DFT results

Task: estimate the DFT-r2SCAN result for Fe7Ga5Al19 (Pm).
Answer: maximum directional lattice thermal conductivity at 300 K from the Boltzmann transport equation with r2SCAN 1.28 W/(m·K)